hexagonal ordered WS1.5Se0.5 (space group P-6m2), 15% unlike-species pairs, P-6m2 ordering | PBE+D3(BJ) | energy difference ΔE with respect to the P-3m1 arrangement having 20% dissimilar-atom pairs: 1.060 meV per atom
trigonal ordered WS0.5Se1.5 (space group P3m1) | SCAN (remark: doubtful: it includes the strain energy of another functional's geometry) | energy difference ΔE with respect to the P-3m1 arrangement having 20% dissimilar-atom pairs: -0.813 meV per atom
hexagonal ordered WSe1.5Te0.5 (space group P-6m2), 15% unlike-species pairs, P3m1 ordering | DFT-LDA (remark: doubtful: it includes the strain energy of another functional's geometry) | energy difference ΔE with respect to the P-3m1 arrangement having 20% dissimilar-atom pairs: 0.486 meV per atom